Task: estimate the DFT (r2SCAN) result for tetragonal Be2CaGe2 (P4/nmm).
Answer: bulk resistivity times mean free path along the axis where the product is largest 127 ×10⁻¹⁶ Ω m²

Task: estimate the r²SCAN+rVV10 result for orthorhombic ZnCa2Sb (Amm2).
Answer: bulk resistivity times mean free path along the axis where the product is largest 200 ×10⁻¹⁶ Ω m²